Simulation summary

orthorhombic Mg5Pt6In (001) in Immm, film thickness 12.5 Å; GGA-PBEsol; electron work function: 4.2 eV
orthorhombic MnCr2TeO8 (100) in Cmmm, film thickness 9.5 Å; MS0 (remark: not the ground state); electron work function: 5.8 eV
tetragonal BaAl2Sn2 (100) in I4/mmm, film thickness 4.7 Å; r²SCAN; electron work function: 3.8 eV
MgAg2Cu, (100) film, ~10 Å thick ({110} of the parent tetragonal lattice), outermost Ag replaced by Pd; r²SCAN; electron work function: 4.1 eV